Compound; Symmetry; Method; Remark; Electronic permittivity; lab value
Cu2O; Pn-3m; r²SCAN; a coarse k-mesh leaves it low; 8.2; electronic permittivity 6.46
MoS₂; P6₃/mmc; r²SCAN; a coarse k-mesh leaves it low; 14.7; MoS2 (2H, P63/mmc): electronic permittivity 6.25 (along c, infrared reflectivity)
SrHfO₃; Pnma; r²SCAN; a coarse k-mesh leaves it low; 4.1; -
CuAlSe₂; I4̄2d; r²SCAN; a coarse k-mesh leaves it low; 6.8; electronic permittivity 6.3 (298 K, from refractive index squared)
CdSiAs2; I-42d; r²SCAN; a coarse k-mesh leaves it low; 10.5; electronic permittivity 11.6 (in the basal plane)
GaP; F4̄3m; r²SCAN; a coarse k-mesh leaves it low; 9.1; electronic permittivity 9.11 (300 K)
ZnGeAs2; I-42d; r²SCAN; a coarse k-mesh leaves it low; 12.0; -
CaO; Fm3̄m; r²SCAN; a coarse k-mesh leaves it low; 3.5; CaO (rock-salt, Fm-3m): electronic permittivity 3.3
Te; P3₁21; r²SCAN; a coarse k-mesh leaves it low; 25.8; Te (phase not stated): electronic permittivity 23 (single crystal, in the basal plane, wavelength 7-20 um)
ZnSnP₂; I4̄2d; r²SCAN; a coarse k-mesh leaves it low; 9.9; electronic permittivity 8.08 (chalcopyrite, 300 K)
CuGaS₂; I4̄2d; r²SCAN; a coarse k-mesh leaves it low; 7.2; electronic permittivity 6.15 (chalcopyrite)
AgAlS₂; I4̄2d; r²SCAN; a coarse k-mesh leaves it low; 5.2; -